Relaxed structures from a DFT study of Ga on P's site at the P core of the 30° Shockley partial in BP (F-43m)

They can include metastable forms and reference structures, such as a clean host or a free molecule. Learned potentials proposed many of the starting structures, and made any amorphous part.

The defect in the dipole's cell (B288GaP287), relaxed in r2SCAN:
576
Lattice="17.1489 -15.7539 0.7958 16.2748 15.7539 -0.6512 0 0 12.8304" pbc="T T T"
P 10.004 7.537 -0.247
B 11.875 8.188 -0.156
B 22.966 8.164 -0.197
P 13.776 4.917 -0.103
P 19.329 4.905 -0.083
B 15.627 5.567 -0.082
B 21.164 5.561 -0.126
P 15.607 7.528 -0.094
P 21.136 7.513 -0.134
B 17.459 8.177 -0.09
P 17.464 10.14 -0.068
P 11.891 10.165 -0.136
B 13.766 10.807 -0.076
B 19.314 10.788 -0.085
P 17.544 2.288 -0.015
B 19.376 2.946 -0.04
B 13.829 2.96 -0.05
P 13.813 12.775 -0.013
P 19.349 12.751 -0.033
B 15.687 13.43 0.012
P 10.383 -0.336 0.14
P 15.795 -0.331 0.084
B 17.623 0.324 0.065
B 12.153 0.356 0.072
B 21.471 -2.281 0.212
B 10.476 -2.249 0.224
P 23.419 -5.55 0.361
B 8.498 -5.134 0.374
B 25.289 -4.865 0.45
Ga 8.617 -3.026 0.4
P 25.293 -2.86 0.407
P 6.683 -5.647 0.473
B 4.919 -2.352 0.58
B 27.21 -2.252 0.728
P 4.967 -0.36 0.705
B 3.182 0.327 0.785
P 32.966 -0.337 0.926
B 31.151 0.337 0.969
P 3.367 2.304 0.957
B 5.27 2.938 1.031
P 27.367 -0.281 1.089
P 5.309 4.914 1.102
B 27.6 3.027 1.228
P 27.618 4.971 1.256
B 7.189 5.546 1.255
B 9.069 8.21 1.323
P 9.143 2.228 1.428
P 25.769 2.398 1.41
P 10.961 4.899 1.424
B 23.931 5.609 1.374
P 23.914 7.555 1.381
B 11.003 2.927 1.487
B 22.141 2.966 1.505
P 16.559 4.907 1.532
P 22.102 4.926 1.465
B 12.824 5.562 1.481
B 18.403 5.559 1.521
P 12.811 7.533 1.465
P 18.38 7.518 1.511
B 14.674 8.182 1.505
B 20.222 8.169 1.484
P 14.686 10.149 1.529
P 20.221 10.124 1.504
B 16.547 10.8 1.546
P 7.69 -0.596 1.646
B 20.407 0.332 1.642
P 14.767 2.291 1.58
P 20.317 2.296 1.564
B 16.608 2.945 1.578
P 16.589 12.766 1.604
B 18.447 13.421 1.598
B 16.825 -12.771 1.746
P 13.036 -0.333 1.709
P 18.577 -0.329 1.672
P 24.077 -0.273 1.667
B 9.389 0.276 1.712
B 14.864 0.328 1.681
P 14.968 -13.432 1.753
P 16.868 -10.807 1.805
B 18.73 -10.156 1.823
P 18.745 -8.188 1.847
B 15.033 -7.526 1.842
P 15.018 -5.566 1.83
B 16.865 -4.912 1.821
P 11.297 -2.948 1.833
P 16.826 -2.949 1.775
B 13.128 -2.299 1.796
B 18.668 -2.294 1.772
B 13.185 -10.134 1.853
P 13.187 -8.179 1.869
B 20.609 -7.538 1.889
P 20.602 -5.566 1.871
B 11.307 -4.912 1.874
B 22.463 -4.903 1.93
P 22.432 -2.928 1.863
B 24.284 -2.232 1.923
P 24.353 -8.214 2.029
B 9.486 -7.555 1.963
P 9.467 -5.582 1.968
B 25.764 0.538 1.986
P 26.232 -5.551 2.097
B 5.783 -4.987 2.107
B 7.579 -2.408 2.138
P 5.792 -3.036 2.162
B 28.114 -4.921 2.252
P 28.153 -2.947 2.32
B 6.024 0.279 2.27
B 30.054 -2.312 2.395
P 2.269 -0.346 2.373
B 0.452 0.33 2.418
P 30.244 -0.332 2.559
B 28.466 0.34 2.635
P 6.22 2.246 2.628
P 28.514 2.336 2.776
B 8.134 2.862 2.94
P 8.134 4.866 2.903
B 26.696 5.622 2.878
B 24.84 3.115 2.977
P 24.839 5.018 2.972
B 10.005 5.548 2.992
P 10.004 7.538 2.961
B 22.995 8.18 3.015
P 11.962 2.275 3.139
P 23.057 2.335 3.113
P 13.766 4.907 3.105
P 19.338 4.908 3.124
B 15.621 5.56 3.126
B 21.176 5.568 3.082
P 15.603 7.524 3.114
P 21.153 7.523 3.074
B 11.874 8.19 3.054
B 17.456 8.175 3.119
P 17.462 10.138 3.14
P 11.889 10.168 3.074
B 13.763 10.809 3.135
B 19.312 10.789 3.125
B 23.092 0.354 3.218
P 17.551 2.289 3.192
B 13.813 2.942 3.16
B 19.385 2.947 3.167
P 13.807 12.777 3.2
P 19.339 12.753 3.182
B 15.679 13.431 3.225
P 17.728 -13.439 3.339
P 15.813 -0.331 3.289
P 21.305 -0.317 3.281
B 12.074 0.314 3.303
B 17.643 0.326 3.269
B 14.074 -12.758 3.384
B 19.602 -12.78 3.364
P 14.101 -10.797 3.436
P 19.652 -10.814 3.428
B 15.951 -10.146 3.419
P 15.96 -8.183 3.441
B 17.814 -7.532 3.446
P 17.801 -5.568 3.434
B 14.087 -4.914 3.433
P 14.061 -2.953 3.394
P 19.615 -2.95 3.401
B 15.893 -2.295 3.371
B 21.46 -2.281 3.423
P 10.24 -0.374 3.371
B 21.527 -10.172 3.489
P 10.422 -8.189 3.546
P 21.546 -8.194 3.508
B 12.262 -7.526 3.483
P 12.244 -5.571 3.469
B 19.655 -4.915 3.455
B 10.355 -2.328 3.452
B 23.416 -7.541 3.6
P 23.421 -5.551 3.568
B 8.548 -4.962 3.605
P 8.543 -3.004 3.628
P 25.305 -2.873 3.608
P 6.711 -5.623 3.684
B 25.294 -4.871 3.654
B 4.907 -2.361 3.798
B 27.234 -2.264 3.918
P 5.074 -0.381 3.887
B 25.8 0.533 3.874
B 3.245 0.317 3.968
P 27.478 -0.295 4.187
P 32.943 -0.336 4.156
B 31.124 0.337 4.203
P 3.378 2.298 4.158
B 5.274 2.934 4.229
P 5.311 4.912 4.304
B 27.614 3.033 4.405
P 25.793 2.392 4.477
P 27.624 4.974 4.455
B 7.191 5.546 4.461
B 9.067 8.212 4.532
P 9.119 2.227 4.646
P 10.955 4.894 4.632
B 23.932 5.609 4.607
P 23.921 7.549 4.605
B 10.99 2.919 4.697
B 22.137 2.968 4.723
P 16.559 4.905 4.737
P 22.102 4.926 4.682
B 12.82 5.557 4.689
B 18.403 5.559 4.727
P 12.809 7.529 4.672
P 18.381 7.518 4.717
B 14.673 8.179 4.713
B 20.225 8.169 4.689
P 14.685 10.146 4.736
P 20.222 10.122 4.71
P 24.182 -0.269 4.763
P 14.767 2.287 4.784
P 20.314 2.296 4.781
B 16.608 2.943 4.783
B 16.546 10.798 4.754
P 16.585 12.764 4.812
B 18.439 13.421 4.805
P 13.047 -0.341 4.898
P 18.569 -0.33 4.897
B 14.87 0.324 4.874
B 20.391 0.331 4.873
P 14.962 -13.431 4.968
B 16.821 -12.77 4.959
P 16.866 -10.806 5.015
B 18.728 -10.154 5.033
B 15.035 -7.527 5.05
P 15.018 -5.568 5.038
B 16.864 -4.913 5.029
P 11.296 -2.978 5.043
P 16.827 -2.951 4.985
B 13.121 -2.305 4.989
B 18.668 -2.295 4.985
B 9.277 0.276 4.98
B 13.188 -10.132 5.056
P 13.189 -8.178 5.076
P 18.745 -8.187 5.055
B 20.609 -7.536 5.097
P 20.605 -5.563 5.078
B 11.32 -4.937 5.086
B 22.468 -4.898 5.136
P 22.443 -2.921 5.067
B 24.307 -2.226 5.113
P 24.353 -8.214 5.236
B 9.497 -7.566 5.166
P 9.492 -5.628 5.165
P 26.229 -5.548 5.307
B 5.787 -4.99 5.313
B 7.626 -2.443 5.283
P 5.794 -3.049 5.36
B 28.108 -4.915 5.465
P 28.143 -2.937 5.536
B 30.038 -2.306 5.61
P 2.292 -0.347 5.562
B 0.476 0.331 5.61
B 5.914 0.303 5.551
P 7.617 -0.547 5.663
P 30.158 -0.321 5.794
B 28.314 0.364 5.873
P 6.191 2.264 5.851
P 28.468 2.343 5.988
P 8.128 4.87 6.114
B 26.704 5.607 6.088
B 8.122 2.873 6.152
B 24.902 2.963 6.177
P 24.872 4.935 6.175
B 10.003 5.547 6.2
P 10.003 7.537 6.168
B 22.991 8.186 6.219
P 11.971 2.276 6.342
P 23.083 2.314 6.314
P 13.769 4.908 6.312
P 19.334 4.908 6.332
B 15.622 5.56 6.333
B 21.17 5.57 6.29
P 15.604 7.524 6.321
P 21.152 7.523 6.28
B 11.874 8.188 6.26
B 17.457 8.175 6.325
P 17.461 10.137 6.348
P 11.89 10.165 6.279
B 13.764 10.807 6.339
B 19.311 10.787 6.33
B 23.227 0.358 6.399
P 17.545 2.288 6.4
B 13.818 2.943 6.365
B 19.378 2.948 6.375
P 19.336 12.749 6.383
P 13.81 12.775 6.403
B 15.681 13.431 6.429
P 17.736 -13.438 6.543
P 15.796 -0.333 6.498
P 21.379 -0.319 6.468
B 12.13 0.313 6.486
B 17.624 0.324 6.48
B 14.052 -12.764 6.595
B 19.608 -12.781 6.567
P 14.093 -10.8 6.645
P 19.654 -10.815 6.634
B 15.947 -10.149 6.628
P 15.959 -8.184 6.65
P 17.802 -5.567 6.642
B 14.086 -4.917 6.643
P 14.049 -2.956 6.6
P 19.622 -2.946 6.607
B 15.884 -2.297 6.575
B 21.473 -2.282 6.628
P 10.336 -0.369 6.556
B 21.528 -10.174 6.695
P 21.547 -8.195 6.715
B 12.262 -7.535 6.694
B 17.814 -7.532 6.655
P 12.248 -5.58 6.685
B 19.658 -4.913 6.663
B 10.369 -2.346 6.654
P 10.422 -8.2 6.754
B 23.417 -7.541 6.807
P 23.419 -5.55 6.776
B 8.577 -5.033 6.793
P 8.581 -3.123 6.79
P 25.293 -2.86 6.822
P 6.717 -5.633 6.885
B 25.289 -4.865 6.865
B 4.901 -2.355 6.992
B 27.21 -2.252 7.144
P 4.958 -0.36 7.122
B 3.175 0.327 7.204
P 32.963 -0.336 7.342
B 31.149 0.338 7.385
P 3.365 2.305 7.374
B 5.266 2.944 7.449
P 27.367 -0.281 7.504
P 5.307 4.916 7.518
B 27.6 3.027 7.645
P 27.619 4.97 7.673
B 7.188 5.548 7.672
B 9.068 8.211 7.738
P 9.146 2.237 7.843
P 25.769 2.397 7.826
P 10.962 4.9 7.838
B 23.933 5.607 7.788
P 23.922 7.547 7.795
B 11.003 2.929 7.903
B 22.142 2.966 7.919
P 16.558 4.905 7.946
P 22.104 4.925 7.88
B 12.823 5.561 7.896
B 18.403 5.559 7.935
P 12.811 7.532 7.879
P 18.382 7.519 7.924
B 14.673 8.181 7.92
B 20.227 8.17 7.896
P 14.684 10.149 7.943
P 20.225 10.125 7.913
P 7.68 -0.55 8.011
P 14.764 2.287 7.994
P 20.318 2.296 7.979
B 16.607 2.943 7.992
B 16.545 10.799 7.961
P 16.585 12.765 8.019
B 18.44 13.422 8.01
P 13.033 -0.341 8.122
P 18.579 -0.33 8.086
P 24.077 -0.274 8.083
B 9.389 0.29 8.127
B 14.861 0.324 8.092
B 20.408 0.332 8.056
P 14.967 -13.431 8.169
B 16.824 -12.771 8.162
P 16.867 -10.807 8.221
B 18.729 -10.156 8.239
P 15.019 -5.568 8.248
B 16.866 -4.913 8.237
P 16.829 -2.95 8.188
B 13.118 -2.305 8.2
B 18.671 -2.294 8.186
B 13.185 -10.135 8.27
P 13.188 -8.18 8.287
P 18.745 -8.188 8.263
B 15.034 -7.527 8.258
B 20.609 -7.539 8.304
P 20.602 -5.566 8.287
B 11.319 -4.936 8.3
B 22.463 -4.903 8.346
P 11.293 -2.977 8.259
P 22.432 -2.929 8.279
B 24.284 -2.233 8.338
P 24.353 -8.213 8.445
B 9.496 -7.566 8.381
P 9.491 -5.626 8.386
B 7.653 -2.45 8.357
B 25.763 0.537 8.402
P 26.231 -5.55 8.512
B 5.793 -4.987 8.509
P 5.811 -3.044 8.543
B 28.114 -4.921 8.668
P 28.152 -2.947 8.735
B 6.03 0.283 8.696
B 30.053 -2.312 8.811
P 2.267 -0.346 8.79
B 0.45 0.33 8.835
P 30.243 -0.332 8.974
P 6.218 2.25 9.046
B 28.465 0.34 9.051
P 28.514 2.335 9.192
P 8.134 4.866 9.319
B 26.696 5.621 9.301
B 8.135 2.861 9.358
B 24.84 3.115 9.393
P 24.839 5.017 9.387
B 10.005 5.548 9.407
P 10.004 7.538 9.376
B 22.995 8.179 9.424
P 23.057 2.335 9.528
P 13.768 4.908 9.52
P 19.338 4.908 9.538
B 15.621 5.561 9.54
B 21.176 5.568 9.495
P 15.603 7.525 9.527
P 21.153 7.523 9.487
B 11.874 8.19 9.468
B 17.456 8.176 9.531
P 11.889 10.168 9.489
B 19.314 10.789 9.533
B 23.092 0.354 9.633
P 11.964 2.277 9.553
P 17.551 2.289 9.606
B 13.815 2.943 9.574
B 19.385 2.947 9.581
P 17.463 10.139 9.553
B 13.763 10.809 9.55
P 13.807 12.776 9.616
P 19.348 12.752 9.585
B 15.68 13.43 9.641
P 15.813 -0.33 9.701
P 21.305 -0.317 9.696
B 12.079 0.317 9.712
B 17.643 0.326 9.682
P 17.727 -13.439 9.755
B 14.074 -12.758 9.801
B 19.601 -12.78 9.781
P 19.651 -10.814 9.845
B 15.951 -10.146 9.836
P 14.062 -2.952 9.802
P 19.615 -2.95 9.816
B 15.893 -2.294 9.778
B 21.46 -2.281 9.838
P 10.249 -0.37 9.78
P 14.101 -10.797 9.853
B 21.526 -10.173 9.906
P 15.96 -8.183 9.858
P 21.546 -8.195 9.925
B 12.263 -7.527 9.904
B 17.814 -7.532 9.863
P 12.245 -5.571 9.899
P 17.801 -5.568 9.85
B 14.088 -4.913 9.852
B 19.655 -4.915 9.871
B 10.359 -2.325 9.862
P 10.423 -8.191 9.964
B 23.416 -7.541 10.016
P 23.421 -5.551 9.983
B 8.549 -4.965 9.993
P 8.545 -3.006 9.97
P 25.305 -2.873 10.024
P 6.713 -5.627 10.09
B 25.294 -4.871 10.07
B 4.923 -2.361 10.189
B 27.233 -2.264 10.334
P 5.082 -0.385 10.307
B 25.8 0.533 10.29
B 3.251 0.316 10.384
P 27.478 -0.295 10.603
P 32.942 -0.336 10.572
B 31.123 0.336 10.619
P 3.379 2.297 10.573
B 5.276 2.929 10.647
P 5.313 4.909 10.723
B 27.614 3.033 10.823
P 25.793 2.393 10.893
P 27.623 4.974 10.872
B 7.191 5.545 10.877
B 9.068 8.211 10.947
P 10.957 4.896 11.046
B 23.93 5.609 11.021
P 23.914 7.553 11.02
P 9.124 2.221 11.062
B 10.994 2.922 11.112
B 22.137 2.967 11.137
P 22.1 4.927 11.096
B 12.822 5.559 11.104
B 18.403 5.559 11.141
P 12.811 7.53 11.086
P 18.379 7.518 11.13
B 14.675 8.18 11.127
B 20.221 8.167 11.101
P 20.218 10.121 11.121
P 24.182 -0.268 11.178
P 14.77 2.292 11.198
P 20.313 2.296 11.195
B 16.61 2.946 11.197
P 16.56 4.907 11.152
P 14.688 10.147 11.15
B 16.549 10.799 11.168
P 16.594 12.764 11.224
B 18.453 13.42 11.216
P 13.053 -0.331 11.312
P 18.567 -0.33 11.311
B 14.874 0.329 11.287
B 20.39 0.331 11.287
P 14.962 -13.432 11.384
B 16.821 -12.771 11.375
P 16.866 -10.806 11.431
B 18.728 -10.154 11.448
B 16.864 -4.912 11.445
P 16.824 -2.95 11.399
B 13.132 -2.297 11.389
B 18.666 -2.294 11.398
B 9.303 0.268 11.392
B 13.188 -10.132 11.474
P 13.188 -8.178 11.495
P 18.745 -8.186 11.471
B 15.034 -7.525 11.466
B 20.61 -7.536 11.513
P 15.018 -5.566 11.456
P 20.605 -5.562 11.494
B 11.31 -4.914 11.511
P 11.308 -2.949 11.462
P 22.443 -2.92 11.482
B 7.565 -2.399 11.498
B 24.307 -2.225 11.529
B 9.488 -7.558 11.583
P 9.47 -5.588 11.583
B 22.468 -4.898 11.551
P 24.353 -8.214 11.652
P 26.229 -5.548 11.722
B 5.78 -4.997 11.715
P 5.806 -3.056 11.766
B 28.109 -4.916 11.88
P 28.143 -2.938 11.952
B 30.039 -2.307 12.025
P 7.649 -0.596 12.011
P 2.296 -0.347 11.975
B 0.478 0.33 12.024
B 5.938 0.29 11.972
P 30.158 -0.322 12.209
B 28.314 0.363 12.289
P 6.203 2.255 12.269
P 28.469 2.341 12.404
P 8.131 4.868 12.528
B 26.701 5.613 12.503
B 8.127 2.867 12.569
B 24.901 2.965 12.592
P 24.87 4.941 12.59
B 10.004 5.547 12.615
P 23.082 2.316 12.729
B 23.227 0.359 12.814
P 11.988 2.3 12.757
P 21.378 -0.318 12.884
P 17.737 -13.439 12.958
B 14.052 -12.765 13.011
B 19.61 -12.782 12.982
P 19.655 -10.815 13.049
B 15.947 -10.148 13.044
P 14.047 -2.951 13.014
P 19.62 -2.945 13.022
B 15.882 -2.295 12.99
P 14.093 -10.801 13.061
B 21.529 -10.176 13.111
P 15.959 -8.184 13.065
P 21.547 -8.196 13.131
B 12.259 -7.527 13.109
B 17.814 -7.532 13.07
P 12.24 -5.569 13.1
P 17.803 -5.566 13.057
B 14.083 -4.912 13.058
B 19.658 -4.912 13.078
P 10.416 -8.185 13.17
B 23.417 -7.541 13.222
